GaN (space group P63mc) doped with 1.2×10²¹ cm⁻³ Ti (2.78% of the Ga sublattice) (periodic array of neutral dopants, at the undoped r2SCAN lattice, site symmetry m, no spin-orbit coupling) was studied in HSE06 on r2SCAN geometries (remark: not checked against measurements; another form is close in energy, and other methods may prefer it), where its theoretical mean position of the majority-spin Ti d level in the band gap with respect to the valence band top equals 2.49 eV, its theoretical minimum energy of the spin-majority Ti d level in the band gap, measured from the valence band maximum equals 2.45 eV, its theoretical upper edge of the majority-spin Ti d in-gap level relative to the VBM equals 2.55 eV, its percent occupancy of the majority-spin Ti d level in the forbidden gap equals 100 % and its Ti weight of the majority-spin Ti d level in the band gap equals 82 %.